Simulation summary

With HSE06, we obtain for monoclinic S2SeTeZn4 (Pm, no. 6) (-1.6% (001) biaxial strain) a CBM effective mass of 0.19 m_e.
Calculations on tetragonal CdF4Pb (P4/mmm, no. 123) (under an applied pressure of 10 GPa) with PBEsol yield a CBM effective mass of 0.43 m_e.
With HSE06+D3(BJ), we obtain for ScOBr (C2/m) (on the lattice of ScOI) (remark: doubtful) a CBM effective mass of 1.69 m_e.
Calculations on tetragonal AsCdOY (P4/nmm, no. 129) with LDA yield a CBM effective mass of 0.13 m_e.
Calculations on orthorhombic Li2Rb2Te4Zr (C222, no. 21) with TASK (remark: doubtful) yield a CBM effective mass of 1.42 m_e.
With r2SCAN, we obtain for monoclinic Al4AsPSb2 (Cm, no. 8) (uniaxially strained by +1.5% along [001]) (remark: doubtful) a CBM effective mass of 0.34 m_e.
With PBEsol, we obtain for rhombohedral Ca6MoO12W (R-3, no. 148) (under uniaxial strain of +3% in the [11-20] direction, other dimensions fixed) (remark: doubtful) a CBM effective mass of 2.23 m_e.
With r2SCAN, we obtain for orthorhombic GeO4Sr2 (Ama2, no. 40) a CBM effective mass of 0.41 m_e.
With PBEsol, we obtain for orthorhombic SSe3Zn4 (Amm2, no. 38) (under uniaxial strain of -1.5% in the [010] direction, other dimensions fixed) a CBM effective mass of 0.11 m_e.
Calculations on rhombohedral Ag2Cl6KP (R3, no. 146) (+1% (0001) biaxial strain) with r2SCAN yield a CBM effective mass of 1.71 m_e.
Calculations on triclinic C10H10O4Se2 (P-1, no. 2) (lattice parameters set to C10H10O4S2 values) with HSE06+D3 yield a CBM effective mass of 1.47 m_e.
With HSE06, we obtain for tetragonal Li2MnSiTe4 (I-42m, no. 121) (lattice parameters set to MgLi2SiTe4 values) a CBM effective mass of 0.83 m_e.
Calculations on trigonal Ag2C2O6Pb (P-3, no. 147) (lattice parameters set to CaAg2C2O6 values) with SCAN yield a CBM effective mass of 1.28 m_e.
With rev-vdW-DF2, we obtain for trigonal S2Se4W3 (P3m1, no. 156) a CBM effective mass of 0.43 m_e.
With SCAN, we obtain for columbite-type O2Sn (-1.5% (100) biaxial strain) a CBM effective mass of 0.21 m_e. Experiment gives unstrained O2Sn (P42/mnm) an electron mass of 0.3 m_e (density-of-states).
With rVV10, we obtain for monoclinic C18H12 (C2/c, no. 15) (under an applied pressure of 1 GPa) a CBM effective mass of 1.14 m_e.